First-principles data

When CuBe3(01-18) (#160) is calculated with r²SCAN, the E_surf is 2.36 J/m2.
We ran r²SCAN on LiB2(11-23) (#191) (another cut) and found that its E_surf is 1.73 J/m2.
When RuIr2B2(0001) (#194) is calculated with r²SCAN, the E_surf is 2.23 J/m2.
When Hf9N8Te8(10-14) (#166) is calculated with r²SCAN (remark: perhaps lowered by a distortion), the E_surf is 0.47 J/m2.
We ran r²SCAN on Sr2IrTaO6(10-1) (#14) and found that its E_surf is 1.63 J/m2.
When Ac3AsSe3(11-20) (#161) is calculated with r²SCAN, the E_surf is 0.77 J/m2.
We ran r²SCAN on AlF4(112) (#141) and found that its E_surf is 0.94 J/m2.
When the (105) surface of SnGe2 (I41/amd) is calculated with r²SCAN, the E_surf is 0.91 J/m2.
We ran r²SCAN on LiAg3Ta4O12(10-10) (#161) and found that its E_surf is 0.97 J/m2.
We ran r2SCAN+rVV10 on LiSrAs(10-11) (#194) and found that its E_surf is 0.84 J/m2.
When WCrSn(001) (#129) is calculated with r²SCAN, the E_surf is 0.18 J/m2.
We ran r²SCAN on Y5Ge4(100) (#64) and found that its E_surf is 1.10 J/m2.
We ran r²SCAN on the (111) surface of L12 YAl3 (Pm-3m) and found that its E_surf is 1.28 J/m2.
We ran r2SCAN+rVV10 on RbGaC9Te2(100) (#14) and found that its E_surf is 0.11 J/m2.
We ran r²SCAN on Y3BiS6(110) (#206) and found that its E_surf is 0.63 J/m2.
We ran r²SCAN on LaY6MoSi8O28(011) (#1) and found that its E_surf is 1.17 J/m2.
When LuWO4(010) (#13) is calculated with r2SCAN+U, the E_surf is 0.96 J/m2.
When Ni3CuGa6(11-20) (#156) (no spin) is calculated with r²SCAN, the E_surf is 1.24 J/m2.
When the (100) surface of BiPO4 (I41/amd) is calculated with r²SCAN, the E_surf is 0.45 J/m2.
We ran r2SCAN+rVV10 on AgBi4S7(0001) (#164) and found that its E_surf is 0.14 J/m2.
We ran r2SCAN+rVV10 on the (101) surface of Cs2TeO4 (Pnma) and found that its E_surf is 0.31 J/m2.
We ran r²SCAN on the (001) surface of TaNb (Cmmm) and found that its E_surf is 2.67 J/m2.
We ran r²SCAN on HfCo2Si2(105) (#139) (no spin) and found that its E_surf is 2.29 J/m2.
When the (10-10) surface of CrZr2VN4 (P63/mmc) is calculated with r²SCAN, the E_surf is 1.51 J/m2.